{"formula": "clean Cu(111) surface", "case": "intact adsorbed Si(OEt)4, coverage 0.67 per nm²", "xc": "r2SCAN on r2SCAN+rVV10 geometries", "work function Φ of the adsorbate/substrate system [eV]": 3.40}